When an O atom (bonded to 1 In and 2 Ga; 2.96 Å from the defect) at an O vacancy holding two H (charge +2; as one H on metal and a hydroxyl; the missing O was bonded to 1 In, 1 Ga and 1 Zn; nearest metals Ga at 2.0 Å, In at 2.2 Å, Zn at 2.2 Å, Ga at 3.2 Å and Ga at 3.8 Å) in amorphous phase of In-Ga-Zn-O with 1:4:1 cation stoichiometry is calculated with r2SCAN meta-GGA (remark: such values missed their lab check; a learned potential made the glass), the quadrupole coupling C_Q of ¹⁷O is 5.19 MHz and the field-gradient asymmetry η is 0.88.
When an O atom (bonded to 2 Ga and 1 Zn; to 3 Ga and 1 Zn without the defect; 1.68 Å from the defect) at an O vacancy with two H 2.2 and 4.7 Å away (charge +2; as one H on metal and a hydroxyl; the missing O was bonded to 2 In, 1 Ga and 1 Zn; the metals nearest to the vacant site are Zn at 2.0 Å, Ga at 2.1 Å, In at 2.5 Å, In at 2.9 Å and Ga at 3.2 Å) in amorphous phase of In-Ga-Zn-O with 1:2:1 cation stoichiometry is calculated with LAK on r2SCAN geometries (remark: such values missed their lab check; a learned potential made the glass), the quadrupole coupling C_Q of ¹⁷O is 5.49 MHz.